Q: What does r²SCAN give for cubic Y-Co compound YCo (Pm3̄m, cubic)?
A: The mean atomic volume is 19.5 Å³/atom.

Task: estimate the r²SCAN result for tetragonal magnesium beryllium selenide MgBeSe₂ (I4̄2d, tetragonal).
Answer: computed direct band gap 3.26 eV

Task: estimate the r²SCAN result for rhombohedral vanadium molybdenum silicide V₃Mo₃Si₂ (R32, rhombohedral).
Answer: r2SCAN London penetration depth λL in the clean limit, including any SOC correction 74 nm, ξ0 (clean limit) 2289 nm, electron–phonon coupling constant times mean square phonon energy (r2SCAN, including any spin–orbit correction) 334 meV² and r2SCAN logarithmically averaged phonon energy ħω_log, with the spin-orbit coupling correction if any 29.2 meV

Task: estimate the Boltzmann equation in r2SCAN result for tetragonal copper aluminium ditelluride (I4̄2d, tetragonal).
Answer: r2SCAN BTE coherent share of κ_lat at room temperature 1.13 %, κL,max/κL,min at room temperature (r2SCAN, BTE) 1.01, minimum principal component of κph(300 K) from the BTE at the r²SCAN level 9.70 W/(m·K), average phonon linewidth-to-frequency ratio at room temperature from the Boltzmann transport equation with r2SCAN 1.03 % and average κL (r2SCAN, 300 K) 9.8 W/(m·K)
In the lab, it shows a thermal conductivity of 0.0325 W/(cm K) (chalcopyrite).

Q: What does Boltzmann equation in r2SCAN, with Mg's mass set to 79 give for monoclinic Mg₃TeSe₂ (Cc, monoclinic) (temperature: 300, grain: 20, mass of: Mg, mass: 79.0)?
A: The mean phonon thermal conductivity κph for 20 nm grains at room temperature from the Boltzmann transport equation with r2SCAN force constants and an altered mass for one atomic species is 2.20 W/(m·K).

Q: What does the Bethe-Salpeter equation (on r2SCAN's bands, from G0W0's gap) give for wolframite-type scandium orthoniobate?
A: The computed excitation energy of the lowest bright exciton (using the G0W0 quasiparticle gap) is 4.81 eV.

Task: estimate the Boltzmann equation in r2SCAN result for triclinic calcium zinc phosphate (P1̄, triclinic).
Answer: r2SCAN BTE coherent share of κ_lat at room temperature 17.32 %, κL,max/κL,min at room temperature (r2SCAN, BTE) 1.52, κ_lat along the lowest-conductivity axis (T = 300 K, r²SCAN) 1.72 W/(m·K), average phonon linewidth-to-frequency ratio at room temperature from the Boltzmann transport equation with r2SCAN 3.55 % and isotropic average of the lattice thermal conductivity tensor at room temperature (Boltzmann transport, r2SCAN meta-GGA) 2.14 W/(m·K)

Q: What does phonons alone in r2SCAN, at 300 K give for monoclinic zirconium oxide Zr₅O₂ (C2/m, monoclinic)?
A: The electron mean free path λ at room temperature (r2SCAN) is 4.4 nm.

Q: What does r²SCAN give for a (211) slab of tetragonal Dy-Pd-In compound Dy₂Pd₂In (P4/mbm, tetragonal)?
A: The surface formation energy is 1.19 J/m2.

Task: estimate the r²SCAN result for orthorhombic strontium gallium germanide Sr₄Ga₃Ge (Pmm2, orthorhombic).
Answer: ρ_calc 4.29 g/cm³, decomposition energy ΔEd (compound minus competing phases) 39 meV atom⁻¹, cohesion energy 3.00 eV/atom and DOS at EF 0.70 per eV per atom

Task: estimate the r²SCAN result for ilmenite-type lithium metaniobate (R3̄, rhombohedral).
Answer: κph,a (300 K, r2SCAN BTE) 3.18 W/(m·K), lattice thermal cond. κ_latt ∥ b (T = 300 K, r2SCAN, Boltzmann eq.) 3.18 W/(m·K), c-axis lattice thermal conductivity at room temperature from the Boltzmann transport equation with r2SCAN 2.31 W/(m·K), mean free path above which phonons carry half of the heat at room temperature (Boltzmann transport, r²SCAN) 9.0 nm, isotopically pure average lattice thermal conductivity at room temperature (r2SCAN, BTE) 2.90 W/(m·K) and four-phonon (4ph) share of scattering among the phonons responsible for heat transport at room temperature from the Peierls–Boltzmann equation in r2SCAN 16.3 %
In experiments on LiNbO3 (R3c), the thermal conductivity is 4.5 W/(m K) (single crystal, in the basal plane, 300 K) and the thermal conductivity is 4.4 W/(m K) (single crystal, along c, 300 K).

Q: What does r2SCANh give for orthorhombic strontium oxide SrO₃ (Aea2, orthorhombic)?
A: The ε(0) is 8.8.

Task: estimate the r²SCAN result for tetragonal lanthanum rhodium palladium germanide LaRhPdGe₂ (P4/nmm, tetragonal).
Answer: E_form -0.93 eV/atom

Task: estimate the r²SCAN result for the (111) surface of DyIr2Si2 (P4/nmm).
Answer: E_vac − EF 4.50 eV

Task: estimate the r²SCAN result for rhombohedral YOF (R-3m).
Answer: bulk modulus B 146 GPa

Q: What does r²SCAN give for rhombohedral silver vanadium fluoride Ag₆VF₁₂ (R3̄, rhombohedral)?
A: The ρ_calc is 5.41 g/cm³, the decomposition energy ΔEd (compound minus competing phases) is 17 meV atom⁻¹, the cohesion energy is 3.45 eV/atom and the DOS at EF is 0.33 per eV per atom.

Task: estimate the r2SCAN+U result for tetragonal magnesium vanadium oxide MgV₂O₄ (I4₁/a, tetragonal).
Answer: ρ_calc 4.22 g/cm³ and decomposition energy ΔEd (compound minus competing phases) -32 meV atom⁻¹
Experimentally, MgV2O4 (magnesiocoulsonite, spinel, Fd-3m) has a density of 4.31 g/cm³ (natural mineral).

Q: What does r2SCAN+rVV10 give for cubic sodium actinium selenide NaAc₃Se₄ (Pm3̄m, cubic)?
A: The modulus of rigidity (G) is 30 GPa and the tensile modulus is 78 GPa.

Task: estimate the r2SCAN+U result for monoclinic Bi₂ZnFe₂O₁₀H₂ (P2₁/c, monoclinic).
Answer: magnetic moment per atom 0.00 μB/atom

Task: estimate the r2SCAN+rVV10 result for monoclinic AgGe₃Te₄ (Pm, monoclinic).
Answer: mean atomic volume 25.7 Å³/atom

Q: What does r²SCAN give for orthorhombic platinum zinc germanide PtZnGe (Pnma, orthorhombic)?
A: The E_form is -0.34 eV/atom.

Task: estimate the r²SCAN result for a (001) slab of orthorhombic scandium cobalt silicide Sc₃CoSi₂ (Pnma, orthorhombic).
Answer: surface formation energy 1.42 J/m2

Task: estimate the HSE06 result for monoclinic barium molybdenum oxide Ba₃Mo₂O₉ (C2/c, monoclinic) (remark: without LO-TO splitting).
Answer: top zone-centre optical mode 891 cm-1

Task: estimate the r²SCAN result for tetragonal strontium palladium arsenide SrPd₄As₂ (P4₂/mnm, tetragonal).
Answer: bulk modulus B 120 GPa